Simulation summary

| Crystal | Space group | Functional | ΔE$_{f}$ [eV atom⁻¹] |
|---|---|---|---|
| Ti4PtCu3 | Pmm2 | PBEsol | -0.33 |